Simulation summary

Task: estimate the transition-state theory on r²SCAN+rVV10 (no better than guessing on published processes) result for the initial uptake of tricarbonyl(trimethylenemethane)ruthenium after the inhibitor pyrrole (100 Pa; a full layer wherever it stays) on clean TiN(100) vs. a-SiO2 with 4.1 OH/nm² (precursor pressure at the surface 10 Pa) (remark: this method missed its lab check on sticking probabilities; first steps on ideal surfaces, not a film's selectivity; one patch of a glass that a learned potential made; the limits are for a further step that takes 1 s or no time; the reference surface relaxed to a lower form; the slab has a lower form; this approach missed its lab check on selectivity; uptake on SiO2 is rough; uptake on TiN(100) is rough).
Answer: lower end of the estimated range of log10 of the TiN(100) versus SiO2 uptake-rate ratio at 150 °C -16.5, lower end of the estimated range of log10 of the TiN(100) versus SiO2 uptake-rate ratio at 250 °C -13.9, lower end of the estimated range of log10 of the TiN(100) versus SiO2 uptake-rate ratio at 350 °C -11.8, upper bound on log10(r_TiN(100)/r_SiO2) at 150 °C -10.1, upper bound on log10(r_TiN(100)/r_SiO2) at 250 °C -6.9 and upper bound on log10(r_TiN(100)/r_SiO2) at 350 °C -3.8